[HSE06 (relaxed in HSE06)] an O vacancy holding one H in amorphous In-Sn oxide (In:Sn = 1:1) (remark: a learned potential made the glass; not checked against measurements): reaction energy per H for filling the vacancy with H from H₂(g), standard deviation over sites (q = 0 empty, q = +1 filled, E_F at CBM) = 0.35 eV, reaction energy per H for filling the vacancy with H from H₂(g), standard deviation over sites (q = +2 empty, q = +1 filled, E_F at CBM) = 0.36 eV